Computed values

[GGA-PBEsol] orthorhombic Al3TaTi2 (110) surface (No. 47), 6.9 Å film: density of states within about 0.2 eV of the Fermi level = 1.023 states/eV per atom